Calculated properties

## BaAl2Si2 in Cmcm
DFT (r2SCAN) results
magnetic moment: 0.0 μ_B/atom

## HfZr3Os4 in I4/mmm
DFT (r2SCAN) results
magnetic moment: 0.0 μ_B/atom